Calculated properties

formula  space group  case  theory  remark  result
reaction Co(EtCp)2(g) + 2 SiH2I2(g) → CoSi2(s) + 2 cyclo[C(CHCH3)CHCHCHCH](g) + H2(g) + 4 HI(g)  -  -  RPBE//rev-vdW-DF2  this method missed its lab check, putting depositions too far uphill  ZPE-uncorrected reaction energy (electronic energies only) 2.70 eV; ΔG_rxn (200 °C, each gas at 1 bar) -0.28 eV; ΔG_rxn (300 °C, each gas at 1 bar) -0.80 eV; ΔG_rxn (400 °C, each gas at 1 bar) -1.33 eV
amorphous Ga-Zn mixed oxide with a molar Ga-to-Zn ratio of 2:1  -  O atom (neighbours Ga at 1.81 Å (which has 4 O), Ga at 1.85 Å (4 O), Zn at 1.93 Å (4 O)), defect-free, quenched sample 1  LAK ΔSCF on r2SCAN geometries  not checked against measurements; a learned potential made the glass  O 1s XPS binding energy shift vs. the mean over O atoms in the defect-free film 0.23 eV
gaseous WCl5(NCMe)  -  name: (acetonitrile)pentachlorotungsten  B2GP-PLYP-D3(BJ)//ωB97X-D3(BJ)  not checked against measurements  ionisation energy (vertical) 7.71 eV; IP_ad 7.59 eV; EA_v 2.60 eV; EA_ad 2.92 eV; vertical detachment energy (VDE) of the anion 3.12 eV
Al-doped monoclinic ZrO2 (P21/c) with Al on 12.5% of cation sites and charge-compensating vacancies on 3.12% of O sites  -  stress-free, one quasi-random Zr28Al4O62 cell  LDA  not checked against measurements; the polar phase is strongly distorted  relative energy with respect to the ferroelectric Pca2_1 phase -17.8 meV per formula unit
elementary step HCOOH* → HCOO* + H* on Rh(111) precovered with 1.9 cyclopentadienyl groups per nm²  -  1.57 nm² cell  rev-vdW-DF2  this method missed its lab check on clean surfaces' barriers; any barrier to entering the layer is left out  ETS relative to the gas-phase reactant -0.46 eV
non-crystalline Si3N4 with 4.3 surface NH2 and 4.3 surface NH per square nanometer  -  reaction N-H* + Hf(OiPr)4 → N-Hf(OiPr)3* + iPrOH (Hf(OiPr)4 = tetraisopropoxohafnium), 2.33 nm² cell, gas at 10 Pa  transition-state theory on HSE06-D3(BJ)//r2SCAN+rVV10  r2SCAN+rVV10 missed its lab check on sticking probabilities; its edge-sharing tetrahedra may be unusually reactive; one patch of a glass that a learned potential made; the slab has a lower form  Arrhenius activation energy at 250 °C, relative to the adsorbed state 0.80 eV; log10(k/s⁻¹) from the adsorbed state at 250 °C 5.6; log10 of the backward rate constant (s⁻¹) at 250 °C 12.3; log10 of the reaction probability per impingement at T = 250 °C 0.0
the gas-phase dissociative electron attachment e⁻ + Zr(SiCl3)Cl3 → ZrCl3⁻ + SiCl3  -  -  ωB97M-V//ωB97X-D3(BJ)  not checked against measurements; a ground state's spin is unsure  thermochemical threshold at 0 K 1.03 eV
amorphous In-Ga-Zn oxide (In:Ga:Zn = 2:1:1)  -  O atom (bonded to 2 In, 1 Ga and 1 Zn; 3.34 Å from the defect) at an O vacancy holding one H (charge +1; as H on metal; the missing O was bonded to 2 Ga and 1 Zn; nearest metals Ga at 1.9 Å, Zn at 1.9 Å, Ga at 2.4 Å, Ga at 2.4 Å and Ga at 3.4 Å)  r2SCAN  such values missed their lab check; a learned potential made the glass  ¹⁷O quadrupolar coupling constant C_Q 2.52 MHz; quadrupolar asymmetry parameter ηQ 0.69
amorphous SiO2 with 4.1 OH per nm²  -  reaction O-[C4H12NSi]* + HfCp2Cl2 → O-Hf(C5H5)2Cl* + [C4H12NSi]Cl (HfCp2Cl2 = dichlorobis(cyclopentadienyl)hafnium) at a full inhibitor layer of bis(dimethylamino)dimethylsilane (bound by SiMe2(NMe2)2 + H* → SiC4H12N* + C2H7N; 2.1 per nm²), less one molecule per cell,, 1.45 nm² cell, gas at 10 Pa  transition-state theory on rev-vdW-DF2//r2SCAN+rVV10  not checked against measurements; a spectator ligand has slipped on or left its metal; one patch of a glass that a learned potential made; the reference layer relaxed to a lower form; the slab has a lower form; with estimated vibrations  log10(r_net / s⁻¹) per site at 150 °C, competing reactions neglected -28.2; log10(r_net / s⁻¹) per site at 250 °C, competing reactions neglected -23.2; log10(r_net / s⁻¹) per site at 350 °C, competing reactions neglected -19.8
a Si dangling bond (backed by two O and one Si) near the interface of SiO2 on Si(001) (model 2)  -  0.9 Å into the amorphous SiO2 from interface 1, total charge 0, reaction: Si-H + H′2 → Si-H′ + HH′  HISS  one path at one site in one model; the same calculation in HSE06 missed its lab check  activation barrier in the forward direction 2.45 eV; reverse activation energy 2.54 eV; reaction energy (negative = exothermic) -0.10 eV
InGaZnO4  P2/m  Al on Zn's site next to interstitial F, Ga and Zn ordered in rows, charge 0, atom: F with 1 Al at 1.83 Å, 1 Ga at 1.90 Å, 1 Zn at 2.11 Å and 3 O at 2.28 to 2.33 Å, part of the defect  r2SCAN ΔSCF  such values missed their lab check, which had only other elements  F 1s core-level shift with respect to F_O in the +1 charge state -0.58 eV; initial-state term of ΔEB(F 1s) (reference: F on the O site, defect charge +1) -1.19 eV; final-state contribution to the F 1s core-level shift relative to F on the O site in charge state +1 0.61 eV
amorphous InGaZnO_x (In/Ga/Zn molar ratio 4/2/3)  -  O atom (bonded to 1 In, 1 Ga and 2 Zn; 3.32 Å from the defect) at an O vacancy (charge +2; the missing O was bonded to 2 In and 1 Zn; nearest metals Zn at 2.0 Å, In at 2.4 Å, In at 2.6 Å, In at 3.1 Å and Zn at 3.1 Å)  r2SCAN  such values missed their lab check; a learned potential made the glass  ¹⁷O quadrupolar coupling constant C_Q -4.05 MHz; quadrupolar asymmetry parameter ηQ 0.84
(0001) face of bare ruthenium  -  ordered monolayer of the carboxylic acid C12H24O3 (R-COOH → RCOO* + ½ H2, R = 11-hydroxyundecyl), 4.54 molecules per nm², 2 per cell  BEEF-vdW on rev-vdW-DF2 geometries  this kind of calculation missed its lab check; such changes were mostly too negative  ΔΦ -1.66 eV
Pca21-phase Hf0.5Zr0.5O2 doped with 3.12% La and 3.12% Ga (cation-site basis) and containing 1.56% compensating O vacancies (O-site basis)  -  stress-free, one quasi-random Hf15Zr15LaGaO63 cell, single domain, axis 1 the long one and 3 along the polarization as counted from fluorite  r2SCAN  not checked against measurements  e33 -1.46 C/m²; e31 -1.65 C/m²; e32 -1.71 C/m²; e15 -0.23 C/m²; e24 0.55 C/m²
(311) TB in C11b WSi2  -  -  RPBE  not checked against measurements  work of separation 2.84 J/m^2
cubic boron arsenide  F-43m, no. 216  N interstitial  r2SCAN with HSE06 band edges  a lower state may be missing  (+/0) donor level above the valence band 0.64 eV; (+/0) donor level below the conduction band 1.19 eV; (0/−) acceptor level above the valence band 1.00 eV; (0/−) acceptor level below the conduction band 0.83 eV
gas-phase reaction HfCl4 + SiH3NHSiH3 → Hf(N(SiH3)2)Cl3 + HCl  -  second reactant: a molecular model of an imide bridge; surface modeled: silicon nitride  ωB97M-V//ωB97X-D3(BJ)  not checked against measurements  enthalpy of reaction at 298 K 54.7 kJ/mol; ΔG of reaction at 100 °C and 1 bar 65.1 kJ/mol; ΔG of reaction at 200 °C and 1 bar 67.9 kJ/mol; ΔG of reaction at 300 °C and 1 bar 70.7 kJ/mol; ΔG of reaction at 400 °C and 1 bar 73.4 kJ/mol
Si2CN4  Aea2  interstitial B  DD-RSH-CAM  a lower state may be missing; a further charge may be stable; this method missed its lab check  q_max (stable charge states) 3 e
HF-adsorbed Si(100) (θ = 0.8 HF/nm², clean starting surface: p(2×2), buckled dimers)  -  1.18 nm² cell  r2SCAN+rVV10  -  mean QTAIM (Bader) atomic charge of added H bonded to 1 Si -0.66 e; ⟨d(H–Si)⟩ for added H bonded to 1 Si 1.492 Å
cubic scandium oxide  Ia-3, no. 206  Na interstitial, with the pure elements as reservoirs  HSE06  a lower state may be missing; not checked against measurements  formation energy for EF in the middle of the band gap 1.17 eV; ground-state defect charge for EF − EV = Eg/2 1 e; charge-state +1 formation energy (EF at the VB maximum) -1.69 eV; charge-state 0 formation energy (EF at the VB maximum) 3.42 eV
bare molybdenum(110)  -  reaction [O]* + MoO2Cl2 → Cl* + [O]MoO2Cl* at a full inhibitor layer of butanoic acid (bound by nPrCOOH → C4H7O* + O* + ½ H2; 3.9 per nm²), 1.54 nm² cell  r2SCAN+rVV10  not checked against measurements  saddle-point energy relative to the isolated reactants -0.75 eV; barrier height measured from the adsorbed state 0.67 eV; energy of the adsorbed products relative to the separated reactants -1.96 eV; overall reaction energy, separated reactants to separated products 3.26 eV
gas-phase electron-impact dissociative ionization WSF + e⁻ → S⁺ + WF + 2e⁻  -  -  ωB97M-V//ωB97X-D3(BJ)  not checked against measurements  thermochemical threshold at 0 K 15.97 eV
gas-phase dissociation GaCp⁺ → Ga⁺ + Cp  -  -  ωB97M-V//ωB97X-D3(BJ)  not checked against measurements  dissociation energy D_0 1.37 eV
monoclinic gallium oxide  -  defect pair of O-site C and O-site F, charge 0, spin 1/2, on the O site with 3 Ga at a mean 1.91 Å and the O site with 3 Ga at a mean 1.87 Å, about C1 symmetry, nucleus: Ga with 3 O at 1.87 to 1.91 Å and 1 C at 1.89 Å, 1.89 Å from the atom with the most spin  r2SCAN on HSE06 geometries  this charge is never the stable one  ⁶⁹Ga quadrupole coupling constant -41.2 MHz; spin density integrated over the atom's Voronoi cell 0.010 electrons